Task: estimate the r²SCAN result for Rb2ZnPd2O6 in C2/m.
Answer: me* 1.90 m_0

Task: estimate the r²SCAN result for TaPtGa in F-43m.
Answer: hydrostatic pressure coefficient of the energy gap 2.0 meV/GPa, computed V(dE_g/dV) -0.39 eV, computed slope of the minimum direct gap vs. ln(V/V0) -0.51 eV and bulk modulus 194 GPa

Q: What does r2SCAN+rVV10 give for KPuBr5 in C2/c?
A: The energy separation to the next valence band of the same spin is 0.00 eV.

Task: estimate the r²SCAN result for Sc2Ti2CSb2 in I4/mmm.
Answer: bulk resistivity times mean free path along the axis where the product is largest 28.3 ×10⁻¹⁶ Ω m²

Task: estimate the r2SCAN+U result for K2CrO3 in C2/c.
Answer: DOS effective mass md* of the conduction band 6.6 m_0, conduction-band effective DOS at 300 K 4.3e+20 cm^-3, energy distance to the next-lowest conduction band with the same spin orientation 0.04 eV, energy offset to the CBM of the other spin channel 0.79 eV, valence-band hole effective mass 21 m_0 and hole density-of-states effective mass 13 m_0

Task: estimate the r²SCAN result for In5Bi in C2/m.
Answer: R(450 nm) 83 %, R(550 nm) 83 %, R(633 nm) 82 % and R(650 nm) 81 %

Task: estimate the r²SCAN result for Sc12MgCo6 in Im-3.
Answer: volume per atom 19.4 Å³/atom

Task: estimate the r²SCAN result for NbNiIr2 in P4/mmm.
Answer: unscreened free-electron (Drude) plasma energy 4.31 eV, lowest bare plasma energy over all polarisations 3.85 eV, energy of the lowest-lying plasmon 13.99 eV, solar absorptance of an opaque sample 38 %, visible transmittance T_vis at a film thickness of 10 nm 8 % and hyperbolic window width 0.00 eV

Q: What does r²SCAN give for CrPt2Cu in I4/mmm?
A: The C11 is 295 GPa, the C12 is 173 GPa, the C13 is 162 GPa, the C33 is 283 GPa, the C44 is 114 GPa and the C66 is 136 GPa.

Q: What does r²SCAN give for TaPt8 in I4/mmm?
A: The ΔHf is -0.45 eV per atom.

Task: estimate the r2SCAN+rVV10 shifted to the HSE06 gap result for C18H14N2O2 in P-1.
Answer: refractive index in the long-wavelength limit 1.81, high-frequency relative permittivity 3.27, refractive index n (λ = 589 nm) 1.86, birefringence Δn at long wavelengths 0.260, birefringence at 589 nm 0.297 and V-number 20

Task: estimate the r2SCAN+rVV10 result for Sm2Te2S in Cmcm.
Answer: hole effective mass along c 0.29 m_0, a-axis hole mass mh,a 0.48 m_0 and mh* along b 0.67 m_0

Task: estimate the r²SCAN result for BiCuPdS3 in P212121.
Answer: volume per atom 20.4 Å³/atom

Task: estimate the r2SCAN+rVV10 result for Rb2NbI6 in C2/m.
Answer: magnitude of the Nb quadrupole coupling constant 83.3 MHz and highest ν_NQR(Nb) 13.9 MHz

Q: What does r²SCAN give for the 119Sn Mössbauer spectrum of CaPd4Sn6 in I-42m?
A: The average isomer shift relative to CaSnO3 or SnO2 is 2.14 mm/s.

Q: What does HSE give for CsNiHfS3 in P-1?
A: The maximum magnitude of the atomic-sphere moment μ(Ni) is 0.94 μ_B.

Task: estimate the r²SCAN result for Zr2Pd2Sn in P4/mbm.
Answer: unscreened free-electron (Drude) plasma energy 3.74 eV, lowest bare plasma energy over all polarisations 2.81 eV, energy of the lowest-lying plasmon 14.34 eV, solar absorptance of an opaque sample 42 %, visible transmittance T_vis at a film thickness of 10 nm 18 % and hyperbolic window width 0.00 eV

Task: estimate the r²SCAN result for NbPdSi in Pnma.
Answer: volume-specific absorption cross-section σ_abs/V of a small sphere in H₂O (400–700 nm) 13 μm²/μm³ and volume-specific absorption cross-section σ_abs/V of a small sphere in H₂O (700–1350 nm) 4.2 μm²/μm³

Task: estimate the r²SCAN result for ScNbPd2Sn2 in Pmn21.
Answer: 5s orbital population per Sn atom (occupied states) 1.4, occupied Sn 5s band center relative to the valence band maximum -7.67 eV, 5p orbital population per Sn atom (occupied states) 3.0 and occupied Sn 5p band center relative to the valence band maximum -2.59 eV

Task: estimate the r²SCAN result for AuSn in Fm-3m.
Answer: density of states at the Fermi level with spin-orbit coupling 0.44 per eV per atom

Q: What does r²SCAN give for Ca2RhPdSn4 in Amm2?
A: The orbital-resolved DOS at EF for Ca 3d (eV⁻¹ per Ca atom) is 0.27, the orbital-resolved DOS at EF for Rh 4d (eV⁻¹ per Rh atom) is 0.44, the orbital-resolved DOS at EF for Pd 4d (eV⁻¹ per Pd atom) is 0.18, the orbital-resolved DOS at EF for Sn 5s (eV⁻¹ per Sn atom) is 0.080 and the orbital-resolved DOS at EF for Sn 5p (eV⁻¹ per Sn atom) is 0.32.

Q: What does r²SCAN give for ScW2Tc3 in P4/mmm?
A: The orbital-resolved DOS at EF for Sc 3d (eV⁻¹ per Sc atom) is 0.17, the orbital-resolved DOS at EF for W 5d (eV⁻¹ per W atom) is 0.28 and the orbital-resolved DOS at EF for Tc 4d (eV⁻¹ per Tc atom) is 0.24.

Q: What does r2SCAN+rVV10 give for NaLiPb2Br6 in R3?
A: The dNN(Li–Br) is 2.70 Å, the dNN(Na–Br) is 2.85 Å and the dNN(Pb–Br) is 3.01 Å.

Task: estimate the r2SCAN+U shifted to the HSE06 gap result for perovskite cerium scandate.
Answer: refractive index in the long-wavelength limit 2.04, high-frequency relative permittivity 4.15, refractive index n (λ = 589 nm) 2.08, birefringence Δn at long wavelengths 0.030, birefringence at 589 nm 0.029 and V-number 37

Q: What does r²SCAN give for Nb3Al2 in P4/mbm?
A: The bulk resistivity times mean free path along the axis where the product is largest is 31.5 ×10⁻¹⁶ Ω m².

Q: What does r²SCAN give for GdGa2 in P6/mmm?
A: The L* is 72, the CIELAB red-green coordinate a* is 3, the CIELAB b* is -1 and the CIELAB chroma is 3.

Task: estimate the r²SCAN result for Pd2PtBi4 in R-3m.
Answer: interband ε2 at 0.5 eV 106, interband ε2 at 0.75 eV 59, interband ε2 at 1 eV 36, interband ε2 at 1.25 eV 28, interband ε2 at 1.5 eV 22 and interband ε2 at 2 eV 16

Task: estimate the r2SCAN+U result for dolomite-type CaCo(CO3)2.
Answer: net magnetic moment μ 0.00 μB per atom

Q: What does r²SCAN give for UCoAl4 in P-62m?
A: The Re εr at 633 nm wavelength is -0.95 and the imaginary part of the relative permittivity at 633 nm is 26.

Q: What does r2SCAN shifted to the HSE06 gap give for Li2CaZrF8 in I-4?
A: The direct absorption onset at α = 1 μm⁻¹ is 8.60 eV, the computed absorption onset energy minus bandgap is 0.05 eV, the direct absorption onset at α = 10 μm⁻¹ is 8.98 eV, the absorption coefficient at 589 nm from direct transitions is 0.00 per μm and the ideal PCE at 0.5 μm absorber thickness (direct transitions only) is 0.0 %.

Q: What does r²SCAN give for Zr2Rh5InB2 in P4/mbm?
A: The mean imaginary part of the interband dielectric function from 800 to 2500 nm is 24.

Task: estimate the r²SCAN result for Ir4PtIn5 in P4/mmm.
Answer: volume per atom 16.9 Å³/atom